1. WMoRu5Ag in Amm2, +2.4% biaxial strain in the (001) plane, other dimensions held: PET-MAD-S 1.6 (machine-learned potential) E_strain 28.78 meV/atom, average of the two in-plane principal stresses (tension taken as positive) 12.96 GPa
2. monoclinic Sc₄TeSe₅ in C2, +1.2% uniaxial strain parallel to [100]: PET-OMat-S (machine-learned potential) E_strain 0.646 meV/atom, uniaxial stress (tension positive) 0.703 GPa
3. SC16 GaAs in Pa-3, +2.4% biaxial strain in the (001) plane: DFT-r2SCAN E_strain 10.73 meV/atom, average of the two in-plane principal stresses (tension taken as positive) 3.317 GPa
4. orthorhombic PbO₂ in Pnma, +2% uniaxial strain parallel to [010]: DFT-r2SCAN E_strain 1.799 meV/atom, uniaxial stress (tension positive) 2.270 GPa